Calculated properties

[DFT (r2SCAN)] lithium metaniobate (LiNbO₃) [P4/mbm] (remark: doubtful: it includes the strain energy of another functional's geometry): energy difference ΔE with respect to the R3c phase = 113.5 meV/atom
[HSE06@PBE] ordered In₀.₇₅Al₀.₂₅P₀.₅As₀.₅ [Cm], (100) biaxial strain, ε∥ = +4.5%, ε⊥ = 0: calculated Eg^dir = 0.559 eV
[DFT (LDA)] beta-LiAl [Fd-3m]: DOS within ~0.2 eV of EF = 0.178 states/eV per atom, avg. Fermi velocity vF = 5.364 10⁵ m/s
[PET-OMat-S (machine-learned potential)] gallium aluminum nitride Ga₄Al₃N₇ [R3m] (remark: without LO-TO splitting): top zone-centre optical mode = 778 cm⁻¹